DFT results

(101) MgRu2Al3 surface (P4/mmm, No. 123), thickness t = 11.7 Å; r2SCAN; calculated band gap E_g 0.00 eV